Simulation summary

Au3Ga2Pt in Cmc2_1, no. 36 by the bands' velocities (r²SCAN, with PBEsol's spin-orbit correction) -> bare plasma frequency from the r2SCAN functional, after any correction for spin-orbit effects 4.71 eV
FN5Y6 in C2/m, no. 12 by linear response in r²SCAN -> EPC constant λ calculated with r2SCAN 0.32
CuGaHg2Se4 in I-4, no. 82, temperature: 300 by r²SCAN+rVV10 -> Γ_4ph/Γ_total of heat-carrying phonons at 300 K (r2SCAN, BTE) 37.0 %, phonon MFP at 50% of cumulative κL at 300 K from the Boltzmann transport equation with r2SCAN 18.6 nm
BBa3O3P in P6_3/mmc, no. 194 by r²SCAN -> clamped-ion permittivity ε∞ computed with the r2SCAN functional 4.71